Calculated properties

With r2SCAN on HSE06 geometries, we obtain for a Mg–Nb defect pair (Mg_Hf–Nb_Hf) in m-hafnia (charge -2, spin 1/2, about C1 symmetry, nucleus: O with 1 Nb at 2.04 Å and 2 Hf at 2.04 to 2.14 Å, 2.04 Å from the atom with the most spin) an eQV_zz/h at the ¹⁷O nucleus of -1.35 MHz and an atomic spin population (Voronoi partitioning) of 0.029 electrons.

With r2SCAN ΔSCF on r2SCAN+rVV10 geometries, we obtain for a surface O atom (bonded to H and Zn; accepting an H bond from O; 0.6 Å above the adsorbate-free surface's top heavy atom) beside the adsorbed product of the step OH* + H2O2 → OOH* + H2O on hydroxylated wurtzite ZnO(0001) with a bridging OH density of 5.6 × 10¹⁴ cm⁻² (coverage 0.92 per nm²) (remark: the slab has an unscreened polarization field; the slab's own field lowers the top's lines by roughly 0.2 eV against the substrate's; the product may have lower forms) an O 1s BE (vs. E_vac of the adsorbate-free surface, one-point calibration to experiment) of 534.25 eV, a binding energy offset of the oxygen 1s photoemission peak from the substrate's own peak of 0.98 eV and an O 1s XPS shift due to initial-state effects, measured from the substrate's own peak of -0.38 eV.

Calculations on an ordered monolayer of the phosphonic acid C11H23O3P (R-PO(OH)2 → RPO3H* + ½ H2, R = undec-10-enyl) on bare RuAl(110) surface with r2SCAN+rVV10 on rev-vdW-DF2 geometries (remark: this kind of calculation missed its lab check; r2SCAN+rVV10's magnetism here may be an artefact) yield a grafting density σ with the lower energy per molecule (tested at 3.19 and 3.99) of 3.19 molecules/nm².

Calculations on the elementary step HN(CH3)2* → N(CH3)2* + H* on the Al/Cu-terminated η2-CuAl(001) surface, with cell axes ordered b < c < a with RPBE//rev-vdW-DF2 (remark: not checked against measurements) yield a reaction energy E_rxn, non-interacting separate adsorbates of 0.12 eV.

Calculations on an O atom (bonded to 4 In; 2.79 Å from the defect) at interstitial H (charge -1; as H on metal; nearest metals In at 2.0 Å, In at 2.1 Å, In at 2.4 Å, In at 2.8 Å and In at 3.3 Å) in amorphous In2O3 with r2SCAN (remark: not checked against measurements; a learned potential made the glass; usually not the lowest form at this charge; without the cell's charged background, about 0.2 eV higher per unit of positive charge; with the core hole its sign may differ) yield an O 1s XPS binding energy shift (initial-state approximation) referenced to the mean of all O sites in the defect-free film of 0.23 eV and an initial-state chemical shift of the O 1s XPS binding energy from the same atom's defect-free value of -0.04 eV.

With HSE06 on r2SCAN geometries, we obtain for a Ga atom (bonded to 4 O at 1.84 to 1.88 Å) in a-GaZnO (Ga:Zn = 5:1) (defect-free, quenched sample 5) (remark: such values missed their lab check; a learned potential made the glass) a ⁷¹Ga quadrupolar coupling constant C_Q of -11.8 MHz.

Calculations on SiHCl3 adsorbed on Si-terminated Mo3Si(110) precovered with 8.9 Si per nm² (1.35 nm² cell) with rev-vdW-DF2 yield a chlorine–silicon bond length in the adsorbate of 2.05 Å and a silicon–hydrogen bond length in the adsorbate of 1.48 Å.

Calculations on initially clean monoclinic WO3(001) with 0.9 × 10¹⁴ O atoms per cm² replaced, each by 2 Br atoms (1.08 nm² cell) with r2SCAN+rVV10 (remark: from a provisional projection) yield an average ICOHP of the Br-W bonds for added Br coordinated to 1 W of -4.31 eV and an average covalent bond order ICOBI between Br and W for newly added Br bonded to 1 W of 0.84.

With harmonic transition-state theory on r2SCAN+rVV10//rev-vdW-DF2, we obtain for the reaction Si2H6* → SiH3SiH2* + H* on Si-terminated tetragonal MoSi2(112) precovered with 4.0 PF3 per nm² (1.24 nm² cell) (remark: the same calculation in rev-vdW-DF2 missed its lab check on clean surfaces' barriers; the layer has a lower arrangement that the search missed; the surface itself rearranges; counts from the reactant's rearranged layer; the top may be too high, as its layer is in a higher form than the reactant's; the search may have missed a lower arrangement of the layer) a log10 of the reactive uptake coefficient at 300 °C, excluding site blocking by the layer of -3.1.

Calculations on an Al–Li defect pair (Al_Zn–Li_Zn) in IGZO (InGaZnO4) in P2/m, no. 10 (Ga and Zn ordered in rows, charge +1, spin 1/2, about C1 symmetry, nucleus: O with 2 Ga at 1.85 to 2.12 Å and 2 Zn at 2.06 to 2.08 Å, 2.6 Å from the atom with the most spin) with PBEsol on HSE06 geometries yield an isotropic hyperfine parameter a for ¹⁷O of -2.31 MHz, a ¹⁷O anisotropic HFCC A_aniso (A∥ = A_iso + 2A_aniso) of -15.3 MHz, an eQV_zz/h at the ¹⁷O nucleus of -2.99 MHz and an atomic spin population (Voronoi partitioning) of 0.091 electrons.

Calculations on the band of the Mo-N stretch of NH2 bonded to Mo and N (mixed with the skeletal bend at NH bonded to two Mo and N; one mode per cell) at the reacting site after the step N2H4 → NHNH2* + H* (N2H4 dissociates at a bond to H) on Mo(110) with a (2×1) half-layer of O in threefold hollows (1.1 nm² cell) with r2SCAN+rVV10 (remark: the product may have lower forms) yield a bond length averaged over the stretching bonds of 2.284 Å, a Cartesian spring constant between the bonded atoms along the internuclear axis of 4.4 eV/Å² and a contribution of the assigned motion to the band of 36 %.

With HSE06 ΔSCF, we obtain for a Si atom (bonded to 4 O at 1.60 to 1.65 Å; 3.1 Å from the defect's centre; 1.7 Å into the amorphous SiO2 from the interface) at interstitial H (charge -1; 1.1 Å into the orthorhombic HfO2 from the interface) in a stack of orthorhombic HfO2(100) on amorphous SiO2 (remark: atoms' shifts narrowly missed their lab check; one small model of the interface; the frozen core made Si's shifts 12% too large in test molecules) a Si 2p chemical shift from the average binding energy in the bulk-like region of the amorphous SiO2 in the absence of the defect of -1.09 eV.

With PBE0-D3(BJ)/SMD//B3LYP-D4, we obtain for the breaking of the Si–H bond in SiF3-H by aqueous NH2O⁻ (3 further explicit waters, etchant at 1 mol/L, associative path) (remark: this method missed its lab check) a complexation free energy at 25 °C (reactant complex minus separated reactants) of 37.8 kJ/mol, a free energy of intermediate 1 (adduct) at 25 °C with respect to the separated reactants of -65.6 kJ/mol, a Gibbs free energy of TS2 (Si–O bond formation) relative to the separated reactants at 25 °C of -46.1 kJ/mol, a Gibbs energy ΔG of the 2nd intermediate (addition complex) relative to the infinitely separated reactants at 25 °C of -44.7 kJ/mol, a Gibbs free energy change at 25 °C from the isolated reactants to the third transition state (transfer of hydrogen) of -45.7 kJ/mol and an Int3 adduct free energy vs. free reactants (25 °C) of -61.2 kJ/mol.

Calculations on the F-O pair (F off-centre on a vacant Si site and O off-centre on a vacant Ni site) in nickel monosilicide (NiSi) in Pnma, no. 62 (MnP type structure, 96-site supercell, 2.45 Å apart, on lattice sites 2.31 Å apart, sharing no host neighbours, F beside 3 Ni, O beside 2 Si) with r2SCAN (remark: not checked against measurements; may include binding to the vacancies beside the guests; the interaction reaches far, so further shells and periodic images may matter) yield a binding energy Eb (positive values indicate an attractive interaction) of 0.702 eV.

With rev-vdW-DF2, we obtain for the reaction Ru(C2H5)Cp(CO)2* → Ru(C2H5)Cp(CO)* + CO* on Ru(10-11) (remark: the saddle is mainly another motion than the bond's breaking) a zero-point energy contribution to the forward activation barrier of 0.05 eV.

With RPBE-D3//r2SCAN+rVV10, we obtain for ClF3 adsorbed on a β-Si3N4(0001) surface terminated with 6.0 OH nm⁻² and 6.0 NH nm⁻² (coverage 0.67 per nm², reacted: split into F2Cl (unbound) and F (unbound), 1 Cl-F bond opened) (remark: not checked against measurements; the surface is metastable, as it has a lower form; other products may be lower) an adsorption energy of the reacted state relative to the gas-phase molecule (negative if exothermic) of -1.23 eV.